Simulation summary

We ran TASK on r2SCAN geometries on the R3m phase of InGaZnO₄ with thallium impurities occupying 6.25% of the gallium lattice sites (7.7×10²⁰ per cm³) (crystal with separate Ga and Zn layers, neutral dopants in a periodic supercell, undoped r2SCAN lattice parameters, without SOC) (remark: not checked against measurements) and found that its v_doped/v_undoped (conduction band velocity, supercell folding corrected, at the filling level for one electron per dopant) is 0.89, its unfolded CB spectral weight at E_F assuming 1 e⁻ per dopant is 57 %, its Tl-projected weight of the conduction band at the E_F expected for one electron per dopant is 25 % and its contribution of the replaced host atom to the conduction band before doping, at the Fermi level for one electron per dopant is 1.1 %.
We ran ωB97M-V/SMD//B3LYP-D4 on the third transition state in the aqueous cleavage of the Si-O bond of Si(OH)F2-OH by HF with H3PO4 (3 further explicit waters, etchant at 1 mol/L, its parts already together, associative path; at this point: Si-O breaks) (remark: a structure keeps a stray imaginary mode) and found that its Si-O Wiberg bond order (bond to the leaving group) is 0.25, its intrinsic atomic orbital partial charge on the central silicon atom is 2.06 e and its net atomic charge of the leaving O from IAO population analysis is -0.69 e.
We ran r2SCAN ΔSCF on r2SCAN+rVV10 geometries on a C atom (bonded to 2 O and C) of intact adsorbed acetic acid on bare Cu(100) (coverage 0.99 per nm²) (remark: not checked against measurements) and found that its work-function-corrected C 1s BE shift (adsorbate-free surface Φ added) relative to C bonded to 2 O and C in gas-phase AcOH is -2.82 eV, its initial-state contribution to the C 1s core-level shift relative to C bonded to 2 O and C in gas-phase AcOH (work function of the adsorbate-free surface added) is 1.42 eV and its final-state part of ΔBE(C 1s) vs. C bonded to 2 O and C in AcOH(g) (work function Φ of the adsorbate-free surface added) is -4.24 eV.
We ran r2SCAN+rVV10 on an N atom (in C6H18HfN3; bonded to 2 C and Hf; one of 2 alike) of the adsorbed product of the step Hf(NMe2)4 → Hf(NMe2)3* + NMe2* on bare Pt(111) surface (adsorbate coverage of 0.94 per nm²) (remark: the program warned about the relaxation's electronic state; the product may have lower forms) and found that its r(N-C) is 1.45 Å, its r(N-Hf) is 2.05 Å and its vertical offset Δz from the highest non-H atom of the pre-adsorption surface is 3.7 Å.
We ran r2SCAN with semicore states on a Zn atom (bonded to 5 O at 1.92 to 2.23 Å) in amorphous In-Ga-Zn oxide (In:Ga:Zn = 3:1:1) (defect-free, quenched sample 7) (remark: such values missed their lab check; a learned potential made the glass) and found that its ⁶⁷Zn quadrupole coupling C_Q (eQV_zz/h) is -28.2 MHz.
When a Mn_{Cd} center in cubic cadmium(II) sulfide in F-43m, cubic (optimal growth conditions for doping, Mn at -0.77 eV and Cd at 0 eV on a chemical-potential scale where the pure elements are 0) is calculated with r2SCAN with HSE06 band edges (remark: not checked against measurements), the defect formation energy ΔH_D,q (q = 0, E_F = E_V) is 0.10 eV and the defect formation energy E^f for a mid-gap Fermi level is 0.10 eV.
We ran r2SCAN+rVV10//rev-vdW-DF2 on the decomposition of chemisorbed or physisorbed Al(CH₃)ClF to surface-bound Al(CH₃)F and Cl on Al/Ru-terminated RuAl(110) (remark: this method puts whole depositions too far uphill; the slab's lower magnetic state isn't used) and found that its reaction energy E_rxn, non-interacting separate adsorbates is -0.07 eV.
We ran r2SCAN+rVV10 on a V_S–F pair near the amorphous HfO₂/1L WS₂ heterointerface (1.5 Å from interface 1 in monolayer WS₂) (remark: one site in one model; a metastable level in HSE06; includes a wider rearrangement of the stack; its depth differs with its charge; the same calculation in HSE06 missed its lab check) and found that its -1/-2 transition energy above the valence-band top of single-layer WS₂ is 1.53 eV.
We ran PBE0-D3(BJ)//ωB97X-D3(BJ) on the product complex of the gas-phase ligand exchange HfH3F + SiH4 → HfH4 + SiH3F (singlet) (remark: not checked against measurements) and found that its H_rel (298 K, separated reactants as zero) is 62.8 kJ/mol.
When the band of the O-H stretch of weakly hydrogen-bonded OH bonded to two Al (the 3rd highest in wavenumber of 3 such; one mode per cell) at the reacting site after the step Ru(dmbd)(CO)3 → Ru(dmbd)(CO)2* + CO (dmbd = 2,3-dimethylbutadiene) on hydroxylated α-Al2O3(0001), with 15.3 bridging OH per nm² (1.4 nm² cell) is calculated with DFT (PBEsol) (remark: not checked against measurements; the product may have lower forms), the I_IR per cell (E ⊥ surface) is 200 km/mol.
When a free-standing wire, 0.42 nm across and running along [110], of tantalum monocarbide in Fm-3m, cubic (4 atoms per unit cell, composition Ta₂C₂) is calculated with DFT (r2SCAN) (remark: magnetic here, unlike the bulk, perhaps spuriously), the broadened density of states at the Fermi level (E_F in the band gap) is 0.0200 states/(eV atom).
We ran LAK on r2SCAN geometries on a Zn atom (bonded to 4 O; 3.95 Å from the defect) at interstitial H (charge -1; as H on metal; nearest metals Zn at 1.7 Å, Zn at 1.8 Å, Zn at 2.7 Å, Zn at 3.0 Å and Zn at 3.3 Å) in amorphous oxide of Ga and Zn in the atomic ratio 1:2 (remark: such values missed their lab check; a learned potential made the glass; usually not the lowest form at this charge; includes a lasting rearrangement of the glass) and found that its ⁶⁷Zn quadrupole coupling C_Q (eQV_zz/h) is -37.3 MHz.
We ran DFT (r2SCAN) on interstitial Mg in amorphous Cu₅₀Zr₅₀ (relaxed from the largest voids, site-averaged) (remark: a learned potential made the glass) and found that its Mg Bader charge in the transition state for the lowest-barrier migration hop is 1.41 e, its volume assigned to magnesium by Bader partitioning at the transition state of the lowest-activation-energy hop is 6.5 Å³, its magnetic moment of Mg at the saddle point of the lowest-barrier hop is 0 μB and its nearest-neighbor distance of Mg at the saddle point of the lowest-barrier hop is 2.44 Å.
When a single Mn adatom at an A step (with a square microfacet) of Mg(0001) is calculated with transition-state theory on PBEsol with r2SCAN+rVV10's prefactor (remark: the same calculation in r2SCAN+rVV10 missed its lab check on barriers; the adatom is metastable, as it's lower once it enters or rearranges the surface; the prefactor is assumed, and may be tenfold off; only a scale, as the barrier is under 3 kT), the interlayer mass-transport rate per path, exchange mechanism, downward, at 25 °C is 1e+12 s⁻¹, the interlayer mass-transport rate per path, exchange mechanism, downward, at 100 °C is 1.1e+12 s⁻¹, the interlayer mass-transport rate per path, exchange mechanism, downward, at 250 °C is 1.1e+12 s⁻¹ and the interlayer mass-transport rate per path, exchange mechanism, downward, at 400 °C is 1.2e+12 s⁻¹.
We ran HSE06 on r2SCAN geometries on an O atom (bonded to 2 Ga and 1 Zn; 3.95 Å from the defect) at an O vacancy (charge +2; the missing O was bonded to 2 Ga and 2 Zn; nearest metals Ga at 2.2 Å, Ga at 2.4 Å, Zn at 2.5 Å, Zn at 2.8 Å and Ga at 3.4 Å) in amorphous oxide of Ga and Zn in the atomic ratio 5:1 (remark: such values missed their lab check; a learned potential made the glass) and found that its ¹⁷O C_Q is 5.41 MHz.
When a nearest-neighbor Cl_{O}–Ta_{Zr} pair in monoclinic zirconium oxide (charge -1, spin 1/2, on the O site with 3 Zr at a mean 2.09 Å, about C1 symmetry, nucleus: O with 3 Zr at 2.04 to 2.15 Å, 3.44 Å from the atom with the most spin) is calculated with r2SCAN on HSE06 geometries (remark: this charge is never the stable one; in a test radical the isotropic part was over 25% off the all-electron value), the isotropic ¹⁷O HFCC is -5.55 MHz and the electron–nuclear dipolar coupling constant T for ¹⁷O (A∥ = A_iso + 2T) is -2.04 MHz.
When the reaction Mo((CH3)3CN)2(N(CH3)2)2* → Mo((CH3)3CN)2(CH3NCH2)(N(CH3)2)* + H* on Si-terminated tetragonal MoSi2(112) precovered with 19.4 Mo per nm² (simulation cell of 1.65 nm² in the surface plane) is calculated with r2SCAN+rVV10//rev-vdW-DF2 (remark: the same calculation in rev-vdW-DF2 missed its lab check on clean surfaces' barriers; an adsorbed state may be short-lived; only an estimate, as no saddle converged), the forward barrier E_a,fwd, referenced to the adsorbed reactant is 0.27 eV.
We ran LAK on r2SCAN geometries on a metal with a share of the trapped electrons at interstitial H (charge -1; with two electrons trapped on metals) in amorphous oxide of In and Ga in the atomic ratio 1:5 (remark: such values missed their lab check; a learned potential made the glass; some sites may ionize in a larger cell; some sites aren't minima in HSE06; most sites include a lasting rearrangement of the glass; most sites are probably less stable than at charge +1) and found that its magnitude of the ⁷¹Ga quadrupole coupling constant C_Q, averaged over 35 sites where the metal is Ga is 25.0 MHz, its minimum magnitude of C_Q(⁷¹Ga) over 35 such Ga sites is 13.2 MHz, its largest magnitude of the ⁷¹Ga quadrupole coupling constant C_Q over 35 sites where the metal is Ga is 40.2 MHz, its 1σ width of the distribution of ⁷¹Ga quadrupolar coupling magnitudes C_Q over 35 sites where that atom is gallium is 6.5 MHz, its ⁷¹Ga mean absolute C_Q over 32 sites bonded to 3 O is 25.1 MHz and its ⁷¹Ga mean absolute C_Q over 3 sites bonded to 4 O is 24.1 MHz.
When the nitrogen atom adsorbed on the Co/Si termination of CoSi(100) (1.3 × 10¹⁴ N atoms/cm², lowest-energy position) is calculated with rev-vdW-DF2, the largest host-lattice atomic displacement u_max is 0.29 Å and the E_strain(host) is 0.36 eV.
When boron phosphide in F-43m, cubic (tensile axis ∥ [110], all other σ_ij = 0) is calculated with DFT (PBEsol) (remark: not checked against measurements; in r2SCAN an instability sets in before the peak), the engineering tensile strain at peak stress is 30 %.
When the surface step CHCHCHCHCHCH* + O* → CHCHCHCCHCH* + OH* on the (100) face of rhodium is calculated with RPBE//rev-vdW-DF2 (remark: not checked against measurements), the reaction energy E_rxn, non-interacting separate adsorbates is -0.14 eV.
We ran DFT (r2SCAN) on an added Ag atom in VN in P-6m2 (having taken the site of one V, which it pushed off) and found that its q_Bader(Ag) is 0.35 e, its Ag site moment, m(Ag) is 0 μB, its V_rel is 24.6 Å³, its minimum Ag-N distance is 1.98 Å and its minimum Ag-V distance is 2.18 Å.
When Al on Y's site in cubic Y2O3 in Ia-3 (charge +2, C2 symmetry, atom: the defect's Al, with 4 O as neighbours) is calculated with DFT (r2SCAN), the ω_E (stiffest axis, all other atoms clamped) is 445 cm^-1, the single-atom vibrational frequency along the axis of intermediate stiffness with all other atoms frozen is 433 cm^-1 and the Einstein wavenumber along the softest principal axis (all other atoms fixed) is 408 cm^-1.
We ran r2SCAN+rVV10 on zinc-doped Hf₀.₅Zr₀.₅O₂ in the polar Pca2_1 phase, Zn on 3.12% of cation sites with compensating V_O on 1.56% of O sites ((001) thin film, 0% epitaxial strain, one Zr₁₆Hf₁₅ZnO₆₃ SQS supercell, lowest unconstrained path found for ferroelectric switching of 32 f.u.) and found that its transition-state volume per cation is 33.53 Å³ and its calculated E_g (at the transition state) is 4.28 eV.